Simulation summary

formula; space group; system; functional; remark; midgap formation energy [eV]
Cs3Pr2PmS6; C2/m; Pm-site vacancy (V_Pm), growth conditions giving the lowest defect formation energy; r²SCAN+rVV10 with HSE06 band edges; further charges may be stable; 3.18
CuAsO4; C2/m, no. 12; copper-site praseodymium, assuming phase equilibrium with the bulk decomposition products; r²SCAN+rVV10 with HSE06 band edges; further charges may be stable; 1.86
WN2; Fd-3m; S on N's site, in equilibrium with the phases into which the crystal would decompose; r²SCAN with HSE06 band edges; further charges may be stable; 0.16
CaBi2HfO6; R3; Sn on Bi's site, site 3a at 0 0 0.71, in the growth that favours it most; r²SCAN with HSE06 band edges; -; 1.48